Zr3Ta3Ir2 (R32)
functional: HSE06 hybrid DFT
mean density of states in a window of roughly ±0.4 eV centred on EF: 0.555 states/eV per atom

Pd3Pt3Cu4 (P2/m), 1 + 1 superlattice
functional: r2SCAN+D3(BJ)-ATM
mean density of states in a window of roughly ±0.4 eV centred on EF: 0.780 states/eV per atom

VZnGa2 (#119)
functional: HSE06 hybrid DFT
mean density of states in a window of roughly ±0.4 eV centred on EF: 0.337 states/eV per atom

sudovikovite (platinum diselenide)
functional: r2SCAN+D3(BJ)
mean density of states in a window of roughly ±0.4 eV centred on EF: 0.214 states/eV per atom
G_VRH: 30.85 GPa
Young's modulus E in the Hill approximation: 75.50 GPa
C11: 183.0 GPa
C12: 58.13 GPa
C13: 29.89 GPa